First-principles data

| Formula | Case | Theory | Remark | Segregation energy from a substitutional site in bulk IrAl (negative if bound) (most stable site) [eV] |
|---|---|---|---|---|
| Zn substituting for Ir at the Σ3 (112)[11̄0] symmetric tilt grain boundary in IrAl with the CsCl structure | one solute atom per 0.88 nm² | r2SCAN | not checked against measurements | -0.87 |
| S-for-Al substitution at the coincidence-site-lattice interface of IrAl(110) with O-terminated α-quartz SiO₂(0001) | one solute atom per 1.27 nm², matched at 10:6 surface cells, rotated by 0°, SiO2 strained by 1.4% and -0.6% | r2SCAN | not checked against measurements; an idealized interface, with no sites tried inside the SiO2; the partner has distorted; the host has moments that may be an artifact; the solute relaxes over 1 Å off that site | -3.15 |